Computed values

Task: estimate the PBE0-D3(BJ)//ωB97X-D3(BJ) result for the gas-phase dissociative ionization e⁻ + SiCl2(SMe) → SiCl(SMe)⁺ + Cl + 2 e⁻ (remark: not checked against measurements).
Answer: thermochemical reaction threshold ΔE(0 K) 11.59 eV

Q: What does r²SCAN + T-matrix and Boltzmann transport give for carbon in an interstitial position (C(i)) in rock-salt MgO (neutral, 2 unpaired electrons, 1e20 defects/cm³) (remark: this method missed its lab check; leaves out scattering by the defect's spin or reorientation)?
A: The κ_L reduction at 300 K is 27 % and the 300 K thermal resistivity rise due to defects is 7.0 m K/kW.

Q: What does transition-state theory on rev-vdW-DF2//r²SCAN+rVV10 give for the reaction N-H* + BCl3 → N-BCl2* + HCl on amorphous Si3N4 film surface with NH2 and NH site densities of 4.3 and 4.3 nm⁻², respectively (1.16 nm² cell, gas at 10 Pa) (remark: not checked against measurements; its edge-sharing tetrahedra may be unusually reactive; one patch of a glass that a learned potential made; the adsorbed by-product has given its proton to another atom; the slab has a lower form)?
A: The Arrhenius-form activation energy for release of the gaseous product from the surface at 250 °C is 0.69 eV and the base-10 logarithm of the product desorption rate constant in s⁻¹ at 250 °C is 9.6.

Q: What does r²SCAN with HSE06 band edges give for S on O's site in monoclinic HfO2 (P21/c) (on the 4e site with 3 Hf + 1 O neighbours at a mean 2.19 Å) (remark: a further charge may be stable)?
A: The maximum stable charge state is 6 e.

Task: estimate the DFT-r2SCAN result for a Ga atom (bonded to 4 O; 3.99 Å from the defect) at an O vacancy (charge 0; the missing O was bonded to 2 In and 2 Zn; nearest metals Zn at 1.7 Å, In at 1.9 Å, In at 2.1 Å, Zn at 2.6 Å and Zn at 3.2 Å) in a-InGaZnO4 (cooling rate 270 K/ps) (remark: not checked against measurements; a learned potential made the glass; with the core hole its sign may differ).
Answer: initial-state Ga 1s binding energy relative to the average for gallium in the defect-free film -0.07 eV and Ga 1s BE shift (initial state only, same atom, defective minus pristine) 0.06 eV

Task: estimate the r²SCAN ΔSCF on r²SCAN+rVV10 geometries result for a C atom (in C3H9AlNO; bonded to 3 H and C; one of 2 alike) of the adsorbed product of the step N-AlMe(OiPr)* + NH3 → N-Al(NH2)(OiPr)* + CH4 (earlier: AlMe2(OiPr) monomer binds at N-H and loses Me as CH4) on AlN(10-10), with one NH2 on each top Al and one H on each top N (coverage 1.08 per nm²) (remark: not checked against measurements; the product may have lower forms).
Answer: C 1s core-level shift (CLS) referenced to the C atom with 3 H and one C as neighbors in an isolated AlMe2(OiPr) molecule -0.93 eV, initial-state part of the C 1s shift (relative to C bonded to 3 H and C in gaseous AlMe2(OiPr)) 0.15 eV and final-state (screening) part of the C 1s shift (relative to C bonded to 3 H and C in gaseous AlMe2(OiPr)) -1.08 eV

Q: What does r²SCAN+SOC + a Boltzmann size-effect model give for L10 ZnPt (averaged over orientations, single crystal with fully diffuse surfaces) (remark: not checked against measurements; its bulk resistivity comes from a calculation that missed its lab check)?
A: The ρ_film (5 nm, 295 K) is 13.4 μΩ-cm, the ρ_film (10 nm, 295 K) is 8.95 μΩ-cm, the ρ_film (20 nm, 295 K) is 6.44 μΩ-cm and the ρ_film (50 nm, 295 K) is 4.75 μΩ-cm.

Task: estimate the rev-vdW-DF2//r²SCAN+rVV10 result for the reaction PH3(g) → PH2* + H* (dissociative adsorption) at facing atoms of two dimer rows (bare Si and bare Si) on clean Si(001) 2×1 (2.36 nm² cell) (remark: not checked against measurements; a state with two lone dangling bonds may have a lower, spin-polarized form).
Answer: E(product) − E(separated reactants) -1.75 eV

Task: estimate the r²SCAN+rVV10 result for the reaction O-H* + (O)2WF4* → (O)3WF3* + HF (later ligand exchange; following O-H* + WF6 → O-WF5* + HF and then O-H* + O-WF5* → (O)2WF4* + HF; the grafted W is bonded to two O of the surface) on amorphous SiO2 with 4.1 OH per nm² (1.45 nm² cell) (remark: one patch of a glass that a learned potential made).
Answer: d(H–F) at the TS (bond formed) 0.95 angstrom, d(W–O) at the TS (bond formed) 2.10 angstrom, R(O-H) in the transition-state geometry, bond broken 1.94 angstrom, R(W-F) in the transition-state geometry, bond broken 2.26 angstrom and lower bound on the imaginary vibrational wavenumber of the transition state 211 cm^-1

Q: What does ωB97M-V/SMD//B3LYP-D4 give for the third intermediate in the aqueous cleavage of the Si-O bond of SiF3-OSO2OH (a cluster model of SiO2 in sulfuric acid) by acid hydrolysis with H3O⁺ (3 further explicit waters, etchant at 1 mol/L, associative path; at this point: adduct)?
A: The Wiberg bond index of the Si–O bond to the leaving group is 0.44, the IAO atomic charge at the Si centre is 2.04 e and the IAO charge on the leaving O is -0.93 e.

Q: What does harmonic transition-state theory on RPBE//rev-vdW-DF2 give for the reaction cyclo[CCH(O)CH2CH2CCHCH2CH]* → cyclo[CCH(O)CH2CH2CCHCHCH]* + H* on Rh(211)?
A: The log10 of the forward rate constant in s⁻¹ at 200 °C is 8.3, the log10 of the forward rate constant in s⁻¹ at 300 °C is 9.2, the log10 of the forward rate constant in s⁻¹ at 400 °C is 9.7 and the log10 k_b (s⁻¹ per site, unit coverages) at 300 °C is 2.7.

Q: What does HSE06 on r²SCAN geometries give for the twin lamella with a thickness of 3d (d = interplanar spacing) on (111) in AlP (F-43m) (both faces together) (remark: not checked against measurements)?
A: The planar fault energy is 15.4 mJ/m².

Q: What does LAK on r²SCAN geometries give for an O atom (bonded to 2 In and 2 Ga; 2.76 Å from the defect) at interstitial H (charge -1; as H on metal; nearest metals In at 1.8 Å, Ga at 1.9 Å, Ga at 3.2 Å, In at 3.3 Å and Ga at 3.7 Å) in amorphous In-Ga mixed oxide with a molar In-to-Ga ratio of 1:2 (remark: such values missed their lab check; a learned potential made the glass; usually not the lowest form at this charge)?
A: The C_Q(¹⁷O) is -1.90 MHz.

Q: What does dielectric-dependent range-separated hybrid r²SCAN give for Mg substitutional at the In site of freestanding single-layer InSe (remark: such values missed their lab check)?
A: The (0/+1) defect level above the top of the valence band is 1.03 eV, the (0/+1) defect level below the bottom of the conduction band is 2.15 eV, the absolute (+1/0) transition level (vacuum level = 0) is -5.91 eV, the (-1/0) defect level above the top of the valence band is 1.58 eV, the (-1/0) defect level below the bottom of the conduction band is 1.60 eV and the absolute (0/-1) transition level (vacuum level = 0) is -5.37 eV.

Task: estimate the DFT-PBEsol result for Pt (Fm-3m) (in tension along [110], other stresses relaxed) (remark: sensitive to the electronic smearing).
Answer: true tensile stress at 7.5% strain 1.52 GPa

Task: estimate the PBE0-D3(BJ)/SMD//B3LYP-D4 result for the oxidation of the Ge–Si bond in the SiGe cluster model Ge(SiH3)(OH)2-SiH3 by H2O2 in aqueous solution (6 further explicit waters, etchant at 1 mol/L, multistep oxidation) (remark: this method missed its lab check).
Answer: reactant-complex free energy at 25 °C, referenced to the free reactants 8.9 kJ mol⁻¹, ΔG‡(TS1) relative to separated reactants (Si–O formation + 3 H transfers, 25 °C) 74.1 kJ mol⁻¹, Gibbs free energy change from the isolated reactants to the first intermediate, in which the bond remains intact, at 25 °C 47.3 kJ mol⁻¹, free-energy change at 25 °C from the separated reactants to the second intermediate (in which the bond is broken and the site left vacant) 39.9 kJ mol⁻¹, Gibbs energy of the third transition state relative to the separated reactants (Ge-O forms, O-O breaks and 2 H transfers, 25 °C) 76.7 kJ/mol and G_rel of the product complex (25 °C, reference: infinitely separated reactants) -422.3 kJ mol⁻¹